DFT results

With HSE06, we obtain for HfZrTi2N4 (P4mm) (remark: doubtful: it includes the strain energy of another functional's geometry) a formation enthalpy of -1.8 eV atom⁻¹.